Calculated properties

At the PBE level, the (110) surface of AuInSn2 (P4/mmm) (7.3 Å film) (remark: doubtful: it includes the strain energy of another functional's geometry) shows a surface energy of 0.28 J/m2.

At the PBE level, the (110) surface of NiCu3 (No. 47) (d_slab = 4.2 Å) shows a surface energy of 1.46 J/m2.